Simulation summary

Crystal  Space group  System  Functional  Result  lab value
tetragonal CaGeSn2O6  P4/mmm  -  r²SCAN  density ρ 5.702 g cm⁻³; mean nearest-neighbour (NN) spacing 2.174 angstrom; lattice constant a 4.020 angstrom; cell parameter along the c axis 8.041 angstrom; ⟨dNN⟩ (Ge site, 12-fold coordination) 2.856 angstrom  -
zinc-blende indium(III) arsenide  F-43m  -  GGA-PBEsol  density ρ 5.587 g cm⁻³; mean nearest-neighbour (NN) spacing 2.636 angstrom; lattice constant a 6.087 angstrom; minimum In–neighbor distance d_min 2.636 angstrom  density = 5.655 g/cm³ (single crystal, 293 K), a = 6.06 Å (cubic)
In2CO  P-6m2  -  GGA-PBEsol  density ρ 6.973 g cm⁻³; mean nearest-neighbour (NN) spacing 2.234 angstrom; lattice constant a 3.870 angstrom; cell parameter along the c axis 4.730 angstrom; ⟨dNN⟩ (In site, 5-fold coordination) 2.287 angstrom  -
Ta6AlSiC4  P-6m2  -  GGA-PBE  density ρ 12.48 g cm⁻³; mean nearest-neighbour (NN) spacing 2.297 angstrom; lattice constant a 3.123 angstrom; cell parameter along the c axis 18.73 angstrom; mean first-shell distance ⟨R⟩ for the Ta site 2.213 angstrom  -
ScBiFe2O6  R3  -  GGA-PBEsol  density ρ 6.735 g cm⁻³; mean nearest-neighbour (NN) spacing 1.996 angstrom; lattice constant a 5.353 angstrom; cell parameter along the c axis 13.76 angstrom; ⟨dNN⟩ (Sc site, 6-fold coordination) 2.133 angstrom  -
tetragonal Zn3Cu2O4Cl2  I4/mmm  -  r2SCAN+D3(BJ)  density ρ 5.828 g cm⁻³; mean nearest-neighbour (NN) spacing 2.117 angstrom; lattice constant a 3.806 angstrom; cell parameter along the c axis 18.02 angstrom; mean first-shell distance ⟨R⟩ for the Zn site 2.348 angstrom  -
hexagonal WSbBr  P-6m2  -  rev-vdW-DF2  density ρ 9.618 g cm⁻³; mean nearest-neighbour (NN) spacing 2.751 angstrom; lattice constant a 3.219 angstrom; cell parameter along the c axis 14.83 angstrom; ⟨dNN⟩ (Sb site, 3-fold coordination) 2.819 angstrom  -
orthorhombic ordered Ta0.25Nb0.75C  Cmmm  -  GGA-PBE  density ρ 9.364 g cm⁻³; mean nearest-neighbour (NN) spacing 2.236 angstrom; lattice constant a 6.337 angstrom; lattice constant b 8.966 angstrom; cell parameter along the c axis 3.169 angstrom; ⟨dNN⟩ (C site, 6-fold coordination) 2.241 angstrom  -
monoclinic In2GaAlN4  Cm  -  GGA-PBEsol  density ρ 6.102 g cm⁻³; mean nearest-neighbour (NN) spacing 1.975 angstrom; lattice constant a 11.01 angstrom; lattice constant b 3.311 angstrom; cell parameter along the c axis 5.798 angstrom; angle β between the conventional lattice vectors a and c 99.94 deg  -
tetragonal Rb5PI2  P4/mmm  -  GGA-PBEsol  density ρ 2.434 g cm⁻³; mean nearest-neighbour (NN) spacing 3.526 angstrom; lattice constant a 6.113 angstrom; cell parameter along the c axis 13.00 angstrom; ⟨dNN⟩ (I site, 5-fold coordination) 3.517 angstrom  -
tetragonal La2ScTiO6  P4/mmm  -  GGA-PBEsol  density ρ 6.197 g cm⁻³; mean nearest-neighbour (NN) spacing 2.132 angstrom; lattice constant a 3.969 angstrom; cell parameter along the c axis 7.938 angstrom; ⟨dNN⟩ (Ti site, 6-fold coordination) 1.966 angstrom  -
LaFeO3  R-3c  -  GGA-PBEsol  density ρ 7.213 g cm⁻³; mean nearest-neighbour (NN) spacing 2.035 angstrom; lattice constant a 5.439 angstrom; cell parameter along the c axis 13.09 angstrom; minimum Fe–neighbor distance d_min 1.931 angstrom  LaFeO3 (perovskite, Pnma): density = 6.631 g/cm³ (from unit-cell volume)
Ge2Sc2SeTe4  Cm  -  r²SCAN  density ρ 5.346 g cm⁻³; mean nearest-neighbour (NN) spacing 2.745 angstrom; lattice constant a 13.22 angstrom; lattice constant b 5.829 angstrom; cell parameter along the c axis 9.348 angstrom; angle β between the conventional lattice vectors a and c 134.7 deg  -
cubic Ag2CoSn  Fm-3m  -  GGA-PBE  density ρ 9.203 g cm⁻³; mean nearest-neighbour (NN) spacing 2.846 angstrom; lattice constant a 6.572 angstrom; ⟨dNN⟩ (Co site, 8-fold coordination) 2.846 angstrom  -
K2ZnC2O6  R-3m  -  GGA-PBEsol  density ρ 3.326 g cm⁻³; mean nearest-neighbour (NN) spacing 1.627 angstrom; lattice constant a 5.141 angstrom; cell parameter along the c axis 17.25 angstrom; ⟨dNN⟩ (Zn site, 6-fold coordination) 2.100 angstrom  -
cubic Ca3VS4  Pm-3m  -  GGA-PBEsol  density ρ 3.042 g cm⁻³; mean nearest-neighbour (NN) spacing 2.734 angstrom; lattice constant a 5.467 angstrom; ⟨dNN⟩ (S site, 6-fold coordination) 2.734 angstrom  -
tetragonal Zn4NSbBr2  I-4m2  -  GGA-PBEsol  density ρ 6.044 g cm⁻³; mean nearest-neighbour (NN) spacing 2.358 angstrom; lattice constant a 5.028 angstrom; cell parameter along the c axis 12.11 angstrom; mean first-shell distance ⟨R⟩ for the Zn site 2.464 angstrom  -
rhombohedral PbSnCTe  R3m  -  rev-vdW-DF2  density ρ 7.727 g cm⁻³; mean nearest-neighbour (NN) spacing 2.400 angstrom; lattice constant a 3.518 angstrom; cell parameter along the c axis 28.00 angstrom; ⟨dNN⟩ (Te site, 3-fold coordination) 3.313 angstrom  -
cubic tricobalt tetraoxide  -  -3% (001) biaxial strain  GGA-PBE  density ρ 6.209 g cm⁻³; mean nearest-neighbour (NN) spacing 1.902 angstrom; shortest Co–X distance (X in the first shell) 1.900 angstrom; longest center-to-vertex distance in the Co coordination polyhedron 1.938 angstrom; strain perpendicular to the (001) plane 3.253 %  unstrained Co3O4 (cubic, Fd-3m): density = 6.07 g/cm³ (298 K)
tetragonal Re2Zn  I4/mmm  -  GGA-PBEsol  density ρ 17.15 g cm⁻³; mean nearest-neighbour (NN) spacing 2.607 angstrom; lattice constant a 3.066 angstrom; cell parameter along the c axis 9.018 angstrom; ⟨dNN⟩ (Zn site, 14-fold coordination) 2.824 angstrom  -
cubic BaTaO3  Pm-3m  -  r²SCAN  density ρ 8.850 g cm⁻³; mean nearest-neighbour (NN) spacing 2.218 angstrom; lattice constant a 4.096 angstrom; ⟨dNN⟩ (Ta site, 6-fold coordination) 2.048 angstrom  -
tetragonal bismuthyl iodide  P4/nmm  -  PBE+D3(BJ)  density ρ 8.006 g cm⁻³; mean nearest-neighbour (NN) spacing 2.692 angstrom; lattice constant a 4.002 angstrom; cell parameter along the c axis 9.116 angstrom; ⟨dNN⟩ (I site, 18-fold coordination) 3.872 angstrom  density = 7.92 g/cm³ (tetragonal, 298 K), a = 4.02, c = 9.16 Å (E0_1 type)
rhombohedral Mg2SnGeO6  R3  -  LDA  density ρ 5.455 g cm⁻³; mean nearest-neighbour (NN) spacing 1.941 angstrom; lattice constant a 5.087 angstrom; cell parameter along the c axis 13.69 angstrom; ⟨dNN⟩ (Sn site, 6-fold coordination) 2.065 angstrom  -
trigonal InGaAlN3  P3m1  -  GGA-PBEsol  density ρ 5.669 g cm⁻³; mean nearest-neighbour (NN) spacing 1.941 angstrom; lattice constant a 3.261 angstrom; cell parameter along the c axis 8.066 angstrom; ⟨dNN⟩ (N site, 4-fold coordination) 2.007 angstrom  -
orthorhombic CaPbPI  Pmm2  -  GGA-PBE  density ρ 3.996 g cm⁻³; mean nearest-neighbour (NN) spacing 2.824 angstrom; lattice constant a 4.246 angstrom; lattice constant b 4.736 angstrom; cell parameter along the c axis 8.372 angstrom; ⟨dNN⟩ (Ca site, 4-fold coordination) 2.930 angstrom  -
tetragonal TiRuNiSi2  I-4m2  -  GGA-PBE  density ρ 6.213 g cm⁻³; mean nearest-neighbour (NN) spacing 2.419 angstrom; lattice constant a 3.769 angstrom; cell parameter along the c axis 9.929 angstrom; ⟨dNN⟩ (Ti site, 16-fold coordination) 3.008 angstrom  -
orthorhombic PdHg7  Pmm2  -  GGA-PBEsol  density ρ 13.43 g cm⁻³; lattice constant a 2.964 angstrom; cell parameter along the c axis 13.57 angstrom; ⟨dNN⟩ (Hg site, 12-fold coordination) 3.308 angstrom  -
hexagonal HfVN2  P-6m2  -  GGA-PBE  density ρ 10.39 g cm⁻³; mean nearest-neighbour (NN) spacing 2.152 angstrom; lattice constant a 2.976 angstrom; cell parameter along the c axis 5.367 angstrom; ⟨dNN⟩ (V site, 6-fold coordination) 2.123 angstrom  -
orthorhombic Be2ZnBr6  C222  -  r²SCAN  density ρ 3.041 g cm⁻³; mean nearest-neighbour (NN) spacing 2.216 angstrom; lattice constant a 6.917 angstrom; lattice constant b 11.49 angstrom; cell parameter along the c axis 7.733 angstrom; mean first-shell distance ⟨R⟩ for the Br site 2.197 angstrom  -
δ-titanium mononitride  -  +0.5% strain applied along the [110] axis  GGA-PBEsol  density ρ 5.515 g cm⁻³; mean nearest-neighbour (NN) spacing 2.101 angstrom; shortest N–X distance (X in the first shell) 2.101 angstrom; longest center-to-vertex distance in the N coordination polyhedron 2.106 angstrom; average strain perpendicular to the loading direction -0.122 %  unstrained TiN (B1, Fm-3m): density = 5.39 g/cm³ (298 K, composition about TiN0.97)
tetragonal W4PCl  P4mm  -  rev-vdW-DF2  density ρ 12.93 g cm⁻³; mean nearest-neighbour (NN) spacing 2.667 angstrom; lattice constant a 3.148 angstrom; cell parameter along the c axis 10.39 angstrom; ⟨dNN⟩ (Cl site, 13-fold coordination) 3.188 angstrom  -
trigonal HgCdZn2O4  P3m1  -  GGA-PBE  density ρ 7.092 g cm⁻³; mean nearest-neighbour (NN) spacing 2.053 angstrom; lattice constant a 3.429 angstrom; cell parameter along the c axis 11.67 angstrom; ⟨dNN⟩ (Hg site, 4-fold coordination) 2.278 angstrom  -